{"compound": "orthorhombic Ba1 Hf1 Se3", "space_group": "Cmcm, No. 63", "method": "r²SCAN+rVV10", "net spin moment [μ_B/atom]": 0.0}
{"compound": "tetragonal TlInSe2", "space_group": "I4/mcm", "method": "HSE06 hybrid DFT", "net spin moment [μ_B/atom]": 0.0}
{"compound": "trigonal Br2 Cd1 Xe2", "space_group": "P-3m1, No. 164", "method": "r²SCAN+rVV10", "net spin moment [μ_B/atom]": 0.0}
{"compound": "orthorhombic B1 Os5 Si1 Ta2", "space_group": "Pmc21, No. 26", "method": "DFT (PBE)", "net spin moment [μ_B/atom]": 0.0}
{"compound": "Rb2(OH)2·H2O", "space_group": "Cm", "method": "r²SCAN+rVV10", "net spin moment [μ_B/atom]": 0.0}
{"compound": "CaEuN", "space_group": "R3m", "method": "r²SCAN+rVV10", "remark": "the magnetic order is undecided", "net spin moment [μ_B/atom]": 0.0}
{"compound": "tetragonal N2 Si1 Sr1", "space_group": "I-42d, No. 122", "method": "r²SCAN+rVV10", "net spin moment [μ_B/atom]": 0.0}
{"compound": "tetragonal MnCrO4 (manganese(II) chromate)", "space_group": "I41md, No. 109", "method": "r²SCAN+U", "net spin moment [μ_B/atom]": 0.8, "lab value": "Mn0.5Cr0.5O2 (alloy, orthorhombically distorted rutile, CaCl2 type, Pnnm): saturation moment per atom 0.107 μB"}